{"formula": "uncovered (0001) face of ruthenium", "case": "surface Ru atom (bonded to 9 Ru, and to N of the adsorbate; level with the adsorbate-free surface's top heavy atom; one of 3 alike) beside intact adsorbed benzotriazole, coverage 0.99 per nm²", "xc": "RPBE ΔSCF on r2SCAN+rVV10 geometries", "remark": "its lab check passed, but had no case like this", "binding energy of the Ru 3d5/2 photoemission line (zero at the Fermi level, calibrated using one measured line) [eV]": 279.73, "Ru 3d5/2 chemical shift referenced to the substrate's own Ru 3d5/2 line [eV]": -0.27}